Crystal, Case, Functional, Remark, "Log10 of the net rate per site in s⁻¹, ignoring competing reactions (150 °C)", "Log10 of the net rate per site in s⁻¹, ignoring competing reactions (250 °C)", "Log10 of the net rate per site in s⁻¹, ignoring competing reactions (350 °C)", "Log10 of the net rate per site in s⁻¹, ignoring competing reactions (450 °C)"
m-HfO2(-111) with surface chlorine in both bridging (6.9 nm⁻²) and terminal (2.3 nm⁻²) positions, "reaction Mo(PhEt)2 → Mo(PhEt)* + PhEt (Mo(PhEt)2 = bis(ethylbenzene)molybdenum), at a gas pressure of 10 Pa, in a 1.31 nm² simulation cell", transition-state theory on optB88-vdW//r2SCAN+rVV10, r2SCAN+rVV10 missed its lab check on sticking probabilities; a lower path may exist; a spin crossing wasn't calculated; an electron probably moves on adsorption; includes the strain of a crowded layer; the saddle may be that of another motion, -6.3, -5.2, -4.5, -3.9